When a surface Co atom (bonded to H and 7 Si; 0.6 Å below the adsorbate-free surface's top heavy atom) beside reacted AlH3(NMe3) (split into C3H11AlN (on Co and Si) and H (on Co)) on adsorbate-free CoSi2(111) cut to expose an intact Si-Co-Si sandwich layer (adsorption density 0.91 nm⁻²) is calculated with PBEsol ΔSCF on r2SCAN+rVV10 geometries (remark: its lab check passed, but had no case like this; its calibration, in a metal, may not carry over; other products may be lower), the Co 2p3/2 binding energy (referenced to the Fermi level, calibrated to one measured line) is 778.53 eV.
We ran RPBE ΔSCF on r2SCAN+rVV10 geometries on a surface Co atom (bonded to 9 Co, and to O of the adsorbate; 0.1 Å above the adsorbate-free surface's top heavy atom; one of 4 alike) beside intact adsorbed MoO2Cl2 on bare Co(0001) surface (adsorption density 1.19 nm⁻²) (remark: its lab check passed, but had no case like this; partly dissociated, with a bond stretched by over 18%; its calibration, in a metal, may not carry over; at best metastable, as a reacted form is lower; about the mean of a spin-split line) and found that its Co 2p3/2 binding energy (referenced to the Fermi level, calibrated to one measured line) is 778.12 eV.